DFT results

Crystal  Space group  Case  Theory  Remark  Base-10 logarithm of the number of vacancies per host atom needed to bind half of the fluorine atoms at 100 °C  Base-10 logarithm of the number of vacancies per host atom needed to bind half of the fluorine atoms at 400 °C  Base-10 logarithm of the number of vacancies per host atom needed to bind half of the fluorine atoms at 800 °C
TaB2  P6/mmm  F trapped at a vacancy of Ta  r2SCAN+rVV10 on rescaled r2SCAN geometries  not checked against measurements; the real crystal is probably full of vacancies, unlike this ideal one  -50.7  -28.5  -18.2